{"formula": "reduced-density amorphous InGaZnO4 (ρ = 5.53 g cm⁻³)", "case": "O atom (bonded to 3 In and 1 Zn; 3.25 Å from the defect) at an O vacancy holding two H (charge +2; as one H on metal and a hydroxyl; the missing O was bonded to 3 In and 1 Ga; nearest metals Ga at 1.9 Å, In at 2.3 Å, In at 2.4 Å, In at 2.6 Å and In at 3.5 Å)", "xc": "LAK on r²SCAN geometries", "remark": "such values missed their lab check; a learned potential made the glass; includes a lasting rearrangement of the glass", "¹⁷O quadrupole coupling C_Q (eQV_zz/h) [MHz]": -1.51}